Computed values

compound	system	theory	remark	result
AlN (P63mc) with Bi on 2.78% of the N sites (1.3×10²¹ cm⁻³)	periodic array of neutral dopants, at the undoped r2SCAN lattice, no spin-orbit coupling	LAK on r2SCAN geometries	not checked against measurements	VBM energy of the doped crystal relative to the pristine VBM, after alignment at the host cores -0.157 eV; fraction of spectral weight preserved at the valence band edge 86 %; bismuth character of the valence band edge 1.1 %; doping-induced conduction band edge shift (aligned at the host cores) -0.159 eV; unfolded weight at the conduction band edge Ec 82 %; proportion of the CBM wavefunction residing on Bi 0.8 %
α-Ga2O3 (R-3c) with Hf on 1.56% of the Ga sites (6.5×10²⁰ cm⁻³)	periodic array of neutral dopants, at the undoped r2SCAN lattice, no spin-orbit coupling	TASK on r2SCAN geometries	not checked against measurements	VBM energy of the doped crystal relative to the pristine VBM, after alignment at the host cores -0.029 eV; fraction of spectral weight preserved at the valence band edge 97 %; hafnium character of the valence band edge 0.0 %; doping-induced conduction band edge shift (aligned at the host cores) 0.012 eV; unfolded weight at the conduction band edge Ec 99 %; proportion of the CBM wavefunction residing on Hf 0.3 %
4H-SiC (P63mc) doped with 7.6×10²⁰ cm⁻³ Se (1.56% of the C sublattice)	ordered neutral dopants, h site next to 4 Si, undoped-host r2SCAN lattice, site symmetry Cs, no SOC	HSE06 on r2SCAN geometries	not checked against measurements; another form is close in energy, and other methods may prefer it	VBM energy of the doped crystal relative to the pristine VBM, after alignment at the host cores 0.001 eV; fraction of spectral weight preserved at the valence band edge 94 %; selenium character of the valence band edge 3.3 %; doping-induced conduction band edge shift (aligned at the host cores) -0.040 eV; unfolded weight at the conduction band edge Ec 75 %; proportion of the CBM wavefunction residing on Se 1.5 %
diamond (Fd-3m) with B on 3.12% of the C sites (5.5×10²¹ cm⁻³)	periodic array of neutral dopants, at the undoped r2SCAN lattice, no spin-orbit coupling	r2SCAN meta-GGA	not checked against measurements	VBM energy of the doped crystal relative to the pristine VBM, after alignment at the host cores 0.397 eV; fraction of spectral weight preserved at the valence band edge 94 %; boron character of the valence band edge 6.1 %; doping-induced conduction band edge shift (aligned at the host cores) 0.261 eV; unfolded weight at the conduction band edge Ec 98 %; proportion of the CBM wavefunction residing on B 2.2 %
Si3Ge (P-4m2) with a substitutional Ga concentration of 1.9×10²⁰/cm³ (0.521% of Si lattice sites)	ordered alloy host, neutral dopants in a periodic supercell, site with 2 Si and 2 Ge neighbors, lattice fixed at undoped r2SCAN values, C2v site, without spin-orbit coupling	LAK on r2SCAN geometries	not checked against measurements; another form is close in energy, and other methods may prefer it	VBM energy of the doped crystal relative to the pristine VBM, after alignment at the host cores 0.054 eV; fraction of spectral weight preserved at the valence band edge 90 %; gallium character of the valence band edge 2.3 %; doping-induced conduction band edge shift (aligned at the host cores) 0.015 eV; unfolded weight at the conduction band edge Ec 99 %; proportion of the CBM wavefunction residing on Ga 0.2 %
Ge:Mg (Fd-3m, [Mg] = 6.8×10²⁰ cm⁻³, 1.56% of Ge sites)	periodically repeated neutral dopants, lattice constants fixed at the undoped r2SCAN values, no SOC, L-point conduction band edge	LAK on r2SCAN geometries	not checked against measurements	VBM energy of the doped crystal relative to the pristine VBM, after alignment at the host cores 0.223 eV; fraction of spectral weight preserved at the valence band edge 84 %; magnesium character of the valence band edge 1.5 %; doping-induced conduction band edge shift (aligned at the host cores) 0.073 eV; unfolded weight at the conduction band edge Ec 91 %; proportion of the CBM wavefunction residing on Mg 0.1 %
substitutional Ge_(1−x)Be_x (Fd-3m, x = 3.12%, [Be] = 1.4×10²¹ cm⁻³)	periodically repeated neutral dopants, lattice constants fixed at the undoped r2SCAN values, no SOC, L-point conduction band edge	r2SCAN meta-GGA	not checked against measurements	VBM energy of the doped crystal relative to the pristine VBM, after alignment at the host cores 0.232 eV; fraction of spectral weight preserved at the valence band edge 96 %; beryllium character of the valence band edge 3.0 %; doping-induced conduction band edge shift (aligned at the host cores) 0.190 eV; unfolded weight at the conduction band edge Ec 95 %; proportion of the CBM wavefunction residing on Be 1.3 %
2H-MoTe2 (P63/mmc) with Br on 1.56% of the Te sites (4.1×10²⁰ cm⁻³)	bulk layered crystal, periodic array of neutral dopants, at the undoped r2SCAN+rVV10 lattice, site symmetry 3m, no spin-orbit coupling	r2SCAN on r2SCAN+rVV10 geometries	not checked against measurements; another form is close in energy, and other methods may prefer it	VBM energy of the doped crystal relative to the pristine VBM, after alignment at the host cores -0.015 eV; fraction of spectral weight preserved at the valence band edge 99 %; bromine character of the valence band edge 0.1 %; doping-induced conduction band edge shift (aligned at the host cores) -0.033 eV; unfolded weight at the conduction band edge Ec 94 %; proportion of the CBM wavefunction residing on Br 1.0 %